When a (101) slab of tetragonal La4YGa5 (space group P4/mmm, tetragonal) (10.8 Å film) is calculated with HSE06, the calculated band gap is 0.0 eV. When a V(Al)[0] center in tetragonal YZn2Al2 (space group I4/mmm, tetragonal) (25-atom cell) is calculated with r2SCAN, the average outward displacement of the defect's nearest neighbors is -0.077 Å and the largest displacement of a host atom is 0.207 Å. When a (001) slab of monoclinic GeSiO4 (space group P21/c, monoclinic) (7.0 Å film) is calculated with HSE06@PBE, the calculated band gap is 4.9 eV. We ran HSEsol on tetragonal Nb3W4Mo (space group P4mm, tetragonal) and found that its calculated band gap is 0.0 eV. When a (100) thin film of Zn2InAl2 (about 10 Å thick (on the ordered crystal's own axes), with Tl for the outermost In) is calculated with PBEsol, the calculated band gap is 0.0 eV. We ran PBEsol on a V(Li)[0] center in cubic CsLiSeO4 (space group F-43m, cubic) (56-atom cell, from the pure elements) and found that its formation energy E_f is 5.2 eV. We ran PBEsol on a Ru(Pt)[0] center in rhombohedral RuCo2PtAl4 (space group R-3m, rhombohedral) (32-atom cell) and found that its DOS within ~0.4 eV of EF is 0.317 states/eV per atom. We ran r2SCAN on a (101) film of CaGe3 (about 13 Å thick) and found that its calculated band gap is 0.0 eV. We ran HSE06 on a (101) slab of tetragonal WNi3Zn2 (space group P4/mmm, tetragonal) (5.1 Å film) and found that its workfunction is 4.2 eV. We ran r2SCAN on a neutral Pt interstitial in Zr4IrPt (space group P4/mcc) (24-atom cell) and found that its largest displacement of a host atom is 0.475 Å. We ran MS-PBEl on a neutral Sb vacancy in Sc4SbS2 (space group P21/m) (28-atom cell, from the pure elements) (remark: doubtful: it includes the strain energy of another functional's geometry) and found that its formation energy E_f is 3.1 eV. We ran r2SCAN on a Zr(Ba) center (7-fold site) in triclinic Ba3Zn3Ga (space group P-1, triclinic) (1 in 12) and found that its unit cell dimension a is 5.059 Å, its unit-cell edge length b is 6.040 Å, its unit-cell parameter c is 15.00 Å, its mean dopant–neighbour distance over the 7 closest atoms is 3.194 Å and its relative change in volume per atom is -3.885 %. We ran r2SCAN on YB4 (space group P4/mbm) and found that its E_f is -0.7 eV/atom. When YB4 (P4/mbm) is measured, the formation enthalpy is -261.7 kJ/mol (UB4 type, 298 K, reaction calorimetry with Pt). We ran r²SCAN+rVV10 on orthorhombic ScIrGa2 (space group Cmcm, orthorhombic) and found that its E_f is -0.8 eV/atom. When an Ag(Pd) center in rhombohedral Y3Pd2Al7 (space group R-3m, rhombohedral) (1 in 8) is calculated with PBEsol, the DOS within ~0.4 eV of EF is 0.486 states/eV per atom. When a Cd(Au) center in cubic AuCr4GaS8 (space group F-43m, cubic) (1 in 4) is calculated with r2SCAN (remark: not the ground state), the DOS within ~0.4 eV of EF is 0.159 states/eV per atom, the total spin magnetic moment of the cell is 47.09 Bohr magnetons and the largest local spin magnetic moment μ_spin is 2.869 Bohr magnetons. We ran r2SCAN on a (0001) slab of rhombohedral Ti2W3 (space group R-3m, rhombohedral) (4.6 Å film) and found that its specific surface energy is 2.6 J m⁻². We ran PBE0 on kyanite (Al2SiO5) and found that its calculated largest gap near EF is 8.479 eV and its calculated energy separation between the highest filled and lowest empty states is 8.479 eV. Measurements on it find a band gap of 9.4 eV (kyanite, 300 K, normal-incidence specular reflectance). We ran HSE06 on a (100) slab of orthorhombic CuZn2Al (space group Pmmn, orthorhombic) (8.6 Å film) (remark: doubtful) and found that its DOS within ~0.2 eV of EF is 0.211 states/eV per atom. We ran HSE06 on a (11-20) slab of trigonal LaYCu2Si2 (space group P-3m1, trigonal) (6.2 Å film) and found that its calculated band gap is 0.0 eV. We ran MACE-MPA-0 (machine-learned potential) on Zr2Mo3Si4 (space group P21/c) and found that its lowest ω_opt(Γ) (< 0 if imaginary) is 83.32 cm^-1. We ran MACE-MPA-0 (machine-learned potential) on tetragonal InGa4Sb5 (space group I-4, tetragonal) and found that its elastic modulus C44 is 33.78 GPa, its νH is 0.284, its HV (empirical estimate) is 3.610 GPa, its longitudinal wave velocity of the polycrystalline aggregate is 3.841 km s⁻¹, its isotropic aggregate VS is 2.109 km s⁻¹ and its Debye temperature ΘD from the average sound velocity is 222.9 K. When a N(O) center (4-fold site) in tetragonal La2Nb2O5S2 (space group I4/mmm, tetragonal) (10% N) is calculated with r²SCAN+D3(BJ)-ATM, the DOS within ~0.4 eV of EF is 0.307 states/eV per atom. When an Al(Ni) center in tetragonal ZrNi2Si2 (space group I4/mmm, tetragonal) (1 in 10) is calculated with r²SCAN+rVV10, the DOS within ~0.4 eV of EF is 0.451 states/eV per atom.